First-principles data

Within optB88-vdW//rev-vdW-DF2, Ni(CH$_2$CHCH$_2$)$_2$* scission to Ni(CH$_2$CHCH$_2$)(CH$_2$CCH$_2$)* + H* over Ni-terminated δ-phase Ni$_2$Si (100) (lattice axes b < a < c) carrying 8.6 preadsorbed SiCl per nm² (slab area 1.05 × 10⁻¹⁴ cm² per cell) (remark: the same calculation in rev-vdW-DF2 missed its lab check on clean surfaces' barriers; the layer has a lower arrangement that the search missed; the surface itself rearranges; the layer rearranges into a higher form than its reference, and a lower one may exist; the barrier may be too low, as DFT didn't follow the whole path) is found to have an activation barrier from the adsorbed reactant of 4.70 eV and an energy of the transition state relative to the gas-phase reactant of 4.03 eV.

Within HSE06 ΔSCF, a Si atom (bonded to 3 O at 1.61 to 1.62 Å and 1 B at 2.09 Å; bonded to the added B; 0.3 Å into the Si from the interface) at a Si dangling bond (backed by three Si, a model of the Pb1 centre) with B in place of the Si (charge 0; 1.1 Å into the Si from the interface) in a stack of Si(001) with an overlayer of SiO$_2$ (remark: atoms' shifts narrowly missed their lab check; one small model of the interface; the frozen core made Si's shifts 12% too large in test molecules) is found to have a core-level Si 2p binding-energy shift (relative to the mean line inside the Si without the defect) of 2.20 eV.

the gas-phase ligand exchange Ru(acac)2(CO)2 + Al(CH3)2Cl → Ru(acac)Cl(CO)2 + Al(acac)(CH3)2 (acac: acetylacetonate) was studied in r²SCAN-D4//ωB97X-D3(BJ) (ωB97X-V for some structures) (remark: not checked against measurements), where its transition-state enthalpy at 298 K (relative to the separated reactants, singlet path, step 1 of 2) equals -34.8 kJ/mol.

The band of the C-H stretch of CH bonded to two C and Ru (5 modes per cell) at the reacting site after the step O-H* + RuCp2 → O-Ru(C5H5)* + CpH on hydroxylated monoclinic HfO2(-111), with 2.3 terminal OH and 2.3 bridging OH per nm² (1.3 nm² cell) was studied in PBEsol (remark: such values missed their lab check in r2SCAN+rVV10; the product may have lower forms), where its harmonic wavenumber (intensity-weighted mean) equals 3119 cm-1.

The band of the O-H stretch of hydrogen-bonded OH bonded to Si (one mode per cell) at the reacting site before the step O-MoCl4* + BEt3 → O-MoEtCl3* + BEt2Cl (earlier: MoCl5 binds at O-H and loses Cl as HCl) on low-cristobalite SiO$_2$(101) (single-silanol coverage: 4.9 nm⁻²) (computational cell 1.6 nm² in area) was studied in PBEsol (remark: such values missed their lab check in r2SCAN+rVV10), where its harmonic wavenumber equals 3425 cm-1.

the gas-phase oxidative addition of CH$_4$ to CoH(PF$_3$)$_3$ to form CoH$_2$(CH$_3$)(PF$_3$)$_3$ was studied in ωB97M-V//ωB97X-D3(BJ) (remark: this method missed its lab check on transition metals' reaction enthalpies; the path may end in a higher isomer of the product), where its reaction enthalpy at 298 K equals 8.9 kJ/mol, its Gibbs energy of reaction at 100 °C and 1 bar equals 68.1 kJ/mol, its Gibbs energy of reaction at 200 °C and 1 bar equals 83.7 kJ/mol, its Gibbs energy of reaction at 300 °C and 1 bar equals 99.0 kJ/mol and its Gibbs energy of reaction at 400 °C and 1 bar equals 114.0 kJ/mol.

Within r2SCAN, a freestanding 0.94-nm-diameter nanowire oriented along the [100] direction of Cu$_3$Al (space group Pmmn) (repeat unit Al$_6$Cu$_{18}$ (24 atoms), axes chosen so that a is shorter than b) (remark: this method missed its lab check on elements' work functions) is found to have a work function of 4.46 eV.

Within r2SCAN, polar orthorhombic (Pca21) ZrO2 with La on 3.12% of the cation sites and V on 3.12% of the cation sites (stress-free, one quasi-random Zr30LaVO64 cell) is found to have a mean static permittivity (at fixed strain) of 29.2, a static permittivity along the long axis a (at fixed strain) of 22.9, a static permittivity along b (at fixed strain) of 32.5 and a static permittivity along the polar axis c (at fixed strain) of 32.1.

InN:Se (P63mc, [Se] = 2.0×10²¹ cm⁻³, 6.25% of N sites) (non-SOC calculation, ordered array of neutral impurities, host at its undoped r2SCAN lattice constants) was studied in TASK on r²SCAN geometries (remark: not checked against measurements), where its Fermi level above the conduction band edge (undoped host with as many electrons in jellium) equals 2.095 eV.

Within HISS + transition-state theory with a kT/h prefactor, an Si2=N• dangling bond near the Si$_3$N$_4$/Si(001) interface (1.6 Å into the amorphous Si3N4 from interface 2, total charge -1, reaction: N-H → bare N + H in a nearby bond) (remark: one path at one site in one model; the bonds that change differ from those named; the products have a lower arrangement; not checked against measurements) is found to have a log10 of the zero-point-corrected reverse rate per second (at 125 °C) of 8.4 and a log10 of the zero-point-corrected reverse rate per second (at 400 °C) of 10.5.

Within r²SCAN+rVV10//rev-vdW-DF2, the surface reaction Ni(PF$_3$)$_3$_ads → Ni(PF$_3$)$_2$_ads + PF$_3$_ads on NiAl(100), Al termination (remark: the same calculation in rev-vdW-DF2 missed its lab check; only an estimate, as no saddle converged) is found to have an activation barrier from the adsorbed reactant of 0.93 eV.

V_O near the a-Al$_2$O$_3$/1L-MoS$_2$ interface (2.1 Å inside amorphous Al$_2$O$_3$ from interface 1, site coordinated by 3 Al, Fermi level at the valence band maximum of single-layer MoS$_2$, relative to O$_2$ molecules) was studied in HSE06+D3(BJ) (remark: one site in one model; not converged with the cell's size; not checked against measurements), where its formation energy (charge +1) equals 4.71 eV and its formation energy (charge 0) equals 6.37 eV.

Within r²SCAN on HSE06 geometries, a nearest-neighbor P$_{In}$–P$_{In}$ pair in InP (charge -1, spin 1/2, about C1 symmetry, nucleus: P with 3 In at 2.54 to 2.56 Å and 1 P at 2.70 Å, 2.7 Å from the atom with the most spin) (remark: this charge is never the stable one; the isotropic part lacks core polarization) is found to have an isotropic ³¹P hyperfine coupling a of 1095 MHz and an axial ³¹P hyperfine coupling b (A∥ = a + 2b) of 35.7 MHz.

Within PBEsol, an isolated Ni adatom on strained Au(111) (in-plane ε$_{xx}$ = ε$_{yy}$ = −3%) (remark: the same calculation in r2SCAN+rVV10 missed its lab check on metal adatoms; the adatom is metastable, as it's lower once it enters or rearranges the surface) is found to have an adsorption energy from the free atom (negative if bound) of -3.474 eV.

Cr$_{Cd}$ in CdTe was studied in HSE06 (remark: this method missed its lab check), where its lowest stable charge equals -1 e.

Within DD-RSH-CAM, Rh$_{Al}$ in InAl$_3$P$_4$ (space group P$\bar{4}$3m) (ordered alloy) is found to have an emission width at 300 K (electron capture at charge +1) of 0.24 eV.